- Mg substituting for Ru at the Σ3 (111)[1-10] symmetric tilt grain boundary in CsCl-type RuAl, most stable site, one solute atom per 0.62 nm²: r2SCAN shortest Mg-Al distance from the solute 2.69 angstrom, shortest Mg-Ru distance from the solute 2.84 angstrom, Mg solute charge from Bader analysis 1.58 e, Voronoi volume of the Mg solute 14.6 Å^3